{"formula": "intermetallic TaRhNiCu", "sg": "I-4m2", "case": "(100) surface, 3.8 Å slab", "xc": "DFT-HSE06", "remark": "doubtful: it includes the strain energy of another functional's geometry", "surface formation energy [J m-2]": 2.52}
{"formula": "barium strontium antimonide Ba2SrSb2", "sg": "P-3m1", "case": "(11-20) surface, 8.6 Å slab", "xc": "SevenNet-0 (machine-learned potential)", "surface formation energy [J m-2]": 0.32}
{"formula": "intermetallic CaNi2Ga2", "sg": "P4/nmm", "case": "(100) surface, 8.2 Å slab", "xc": "WC", "surface formation energy [J m-2]": 1.41}
{"formula": "AuAg", "sg": "Imma", "case": "(001) surface, 14.2 Å film", "xc": "MS-B86bl", "remark": "doubtful: it includes the strain energy of another functional's geometry", "surface formation energy [J m-2]": 0.98}
{"formula": "intermetallic Zr4Mn", "sg": "I4/m", "case": "(110) surface, 11.0 Å slab", "xc": "DFT-PBEsol", "surface formation energy [J m-2]": 1.53}
{"formula": "scandium palladium germanide Sc2Pd2Ge3", "sg": "Cmcm", "case": "(010) surface, 8.8 Å slab", "xc": "HSEsol", "remark": "doubtful: it includes the strain energy of another functional's geometry", "surface formation energy [J m-2]": 1.14}
{"formula": "intermetallic Ru2CoAl3", "sg": "P4/mmm", "case": "(101) surface, 5.6 Å slab", "xc": "DFT-PBEsol", "surface formation energy [J m-2]": 2.87}
{"formula": "intermetallic Sc5Al3", "sg": "I4/mmm", "case": "(100) surface, 10.9 Å slab", "xc": "DFT-PBEsol", "surface formation energy [J m-2]": 1.38}